Calculated properties

Task: estimate the SCAN result for SrPtGa (space group P-6m2).
Answer: electronic density of states near the Fermi level (within about 0.4 eV) 0.591 states/eV per atom